Computed values

formula; symmetry; system; functional; remark; result
monoclinic ordered In0.875Al0.125As0.625Sb0.375; Pm, No. 6; Sn at the As position (site 1 of 5), substituted fraction x = 1/10; r²SCAN; doubtful; "net μ_spin per cell 0.259 Bohr magnetons; largest local magnetic moment (spin contribution) 0.055 Bohr magnetons"
MgSiO3; Imm2; neutral Mg-on-Si antisite (site 1 of 2), 30-atom cell; r²SCAN; -; "net μ_spin per cell 2 Bohr magnetons; largest local magnetic moment (spin contribution) 0.321 Bohr magnetons"
rhombohedral NaAg2BiBr6; R3, No. 146; Ca at the Na position, substituted fraction x = 1/4; WC; -; "net μ_spin per cell 1 Bohr magnetons; largest local magnetic moment (spin contribution) 0.190 Bohr magnetons"
LaScNiS3; P21/m; neutral Ni vacancy, 24-atom cell; PBE0; doubtful; "net μ_spin per cell 0.500 Bohr magnetons; largest local magnetic moment (spin contribution) 0.251 Bohr magnetons"
orthorhombic MgO; Ibam, No. 72; As at the O position (site 2 of 3), substituted fraction x = 1/24; AK13; -; "net μ_spin per cell 1 Bohr magnetons; largest local magnetic moment (spin contribution) 0.382 Bohr magnetons"
hexagonal TeO3; P6322, No. 182; Nb at the Te position, substituted fraction x = 1/12; HSE06; -; "net μ_spin per cell 1 Bohr magnetons; largest local magnetic moment (spin contribution) 0.135 Bohr magnetons"
orthorhombic SrNbNO2; Ima2, No. 46; Ge at the N position, substituted fraction x = 1/6; PBEsol; doubtful; "net μ_spin per cell 0.500 Bohr magnetons; largest local magnetic moment (spin contribution) 0.114 Bohr magnetons"
trigonal Cd6STe5; P3m1, No. 156; neutral vacancy on the Cd sublattice (site 4 of 6), periodic cell with 36 atoms; r2SCAN+D4; doubtful; "net μ_spin per cell 0.284 Bohr magnetons; largest local magnetic moment (spin contribution) 0.051 Bohr magnetons"
α-V2O5; Pmmn, No. 59; Ni at the vanadium position, substituted fraction x = 1/8; r2SCAN+rVV10; -; "net μ_spin per cell 1 Bohr magnetons; largest local magnetic moment (spin contribution) 0.830 Bohr magnetons"
Ba2CrO3F; P4/nmm; neutral Ba vacancy (next to 9 O), 28-atom cell; r²SCAN; -; "net μ_spin per cell 10 Bohr magnetons; largest local magnetic moment (spin contribution) 2.406 Bohr magnetons"
hexagonal ordered W0.5Mo0.5Se2; P-6m2, No. 187; Fe at the W position, substituted fraction x = 1/4; HSE06; -; "net μ_spin per cell 2 Bohr magnetons; largest local magnetic moment (spin contribution) 3.171 Bohr magnetons"
monoclinic In2Ge2O7; -; Pt at the In position, substituted fraction x = 1/6; r²SCAN; -; "net μ_spin per cell 1 Bohr magnetons; largest local magnetic moment (spin contribution) 0.562 Bohr magnetons"
monoclinic K4H2ClBr; P2/m, No. 10; neutral F interstitial defect, periodic cell with 32 atoms; r²SCAN; -; net μ_spin per cell 1 Bohr magnetons
YAlO3; Pnma; Pb substituting for Y, 1 in 8; PBEsol; -; "net μ_spin per cell 0.996 Bohr magnetons; largest local magnetic moment (spin contribution) 0.186 Bohr magnetons"
trigonal K2PbSnAs2; P3m1, No. 156; neutral vacancy on the K sublattice (3-fold site), periodic cell with 24 atoms; r2SCAN+rVV10; doubtful; "net μ_spin per cell 0.000 Bohr magnetons; largest local magnetic moment (spin contribution) 0.000 Bohr magnetons"
rhombohedral Mg3Al2Se6; R3, No. 146; Cu at the Mg position, substituted fraction x = 1/9; PBEsol+SOC; -; "net μ_spin per cell 0.995 Bohr magnetons; largest local magnetic moment (spin contribution) 0.241 Bohr magnetons; magnitude of the largest atomic orbital magnetic moment 0.008 Bohr magnetons"
rhombohedral Cd2Zn5S7; R3m, No. 160; N at the S position (site 5 of 7), substituted fraction x = 1/21; r²SCAN; doubtful: the moment doesn't fit the electron count, so bands are partly filled on this k-mesh; "net μ_spin per cell 0.743 Bohr magnetons; largest local magnetic moment (spin contribution) 0.136 Bohr magnetons"
monoclinic ordered In0.5Ga0.5S0.5Se0.5; C2/m, No. 12; As at the S position, substituted fraction x = 1/6; r2SCAN+D3(BJ); doubtful; "net μ_spin per cell 0.334 Bohr magnetons; largest local magnetic moment (spin contribution) 0.116 Bohr magnetons"
rhombohedral MgLa2GeO6; R-3, No. 148; As at the O position, substituted fraction x = 1/18; optB88-vdW; doubtful; "net μ_spin per cell 0.125 Bohr magnetons; largest local magnetic moment (spin contribution) 0.056 Bohr magnetons"
scheelite-type ZrSiO4; -; Co at the Si position, substituted fraction x = 1/4; PBEsol; -; "net μ_spin per cell 4.993 Bohr magnetons; largest local magnetic moment (spin contribution) 3.020 Bohr magnetons"
monoclinic YGaI4; C2/m, No. 12; neutral Y-on-Ga antisite defect, periodic cell with 36 atoms; LDA; doubtful; "net μ_spin per cell 0.058 Bohr magnetons; largest local magnetic moment (spin contribution) 0.042 Bohr magnetons"
Ti8Co3Ag; P4/mmm; Cd substituting for Ag, 1 in 4; r²SCAN; doubtful; net μ_spin per cell 6.239 Bohr magnetons
tetragonal MgAc2O4; I4/mmm, No. 139; neutral vacancy on the Ac sublattice, periodic cell with 35 atoms; PBEsol+SOC; doubtful: the moment doesn't fit the electron count, so bands are partly filled on this k-mesh; "net μ_spin per cell 1.939 Bohr magnetons; largest local magnetic moment (spin contribution) 0.191 Bohr magnetons; magnitude of the largest atomic orbital magnetic moment 0.010 Bohr magnetons"
trigonal GaAl5P5As; P3m1, No. 156; neutral vacancy on the P sublattice (site 5 of 5), periodic cell with 48 atoms; HLE16; doubtful; net μ_spin per cell 1.002 Bohr magnetons
tetragonal KFeO2; I-42d, No. 122; Mn at the Fe position, substituted fraction x = 1/8; PBEsol; -; "net μ_spin per cell 1 Bohr magnetons; largest local magnetic moment (spin contribution) 3.266 Bohr magnetons"
monoclinic ordered GeSb2S1.5Te2.5; Cm, No. 8; Al at the Ge position (site 2 of 2), substituted fraction x = 1/6; CAM-B3LYP; doubtful; "net μ_spin per cell 0.500 Bohr magnetons; largest local magnetic moment (spin contribution) 0.193 Bohr magnetons"
Mn4N; Pm-3m; Bi substituting for Mn (12-fold site), 6.25% Bi; HSE06; doubtful; "net μ_spin per cell 27.25 Bohr magnetons; largest local magnetic moment (spin contribution) 4.116 Bohr magnetons"
Cd8PS5Te2; P-42m; far pair; PBEsol; doubtful; "net μ_spin per cell 0.456 Bohr magnetons; largest local magnetic moment (spin contribution) 0.088 Bohr magnetons"
ZrVTe4; -; neutral vacancy on the Te sublattice (next to 1 V and 2 Zr) in a sheet, periodic cell with 36 atoms; r2SCAN+rVV10; doubtful; net μ_spin per cell 10.04 Bohr magnetons
monoclinic ordered HgS0.2Se0.2Te0.6; Cm, No. 8; Cl at the Te position (site 3 of 3), substituted fraction x = 1/9; HSE06; doubtful; "net μ_spin per cell 0.000 Bohr magnetons; largest local magnetic moment (spin contribution) 0.000 Bohr magnetons"
Co4NiCu; R3; Al substituting for Co (next to 6 Co, 3 Cu and 3 Ni), 1 in 16; PBEsol; doubtful; net μ_spin per cell 25.78 Bohr magnetons
monoclinic Na2CoSnO4; P2/m, No. 10; Sb at the Sn position, substituted fraction x = 1/4; PBEsol; -; "net μ_spin per cell 11.06 Bohr magnetons; largest local magnetic moment (spin contribution) 2.419 Bohr magnetons"